Simulation summary

r2SCAN meta-GGA gives an In atom (bonded to 6 O; 2.78 Å from the defect) at an O vacancy (charge +2; the missing O was bonded to 4 In; nearest metals In at 2.3 Å, In at 2.4 Å, In at 2.5 Å, In at 2.8 Å and Zn at 3.4 Å) in amorphous indium zinc oxide with an atomic In:Zn ratio of 2:1 (remark: not checked against measurements; a learned potential made the glass; without the cell's charged background, about 0.2 eV higher per unit of positive charge; with the core hole its sign may differ) an initial-state ΔBE(In 1s) vs. the In mean in the defect-free film of 0.27 eV and an initial-state indium 1s core-electron binding energy minus that of the same atom without the defect of 0.07 eV.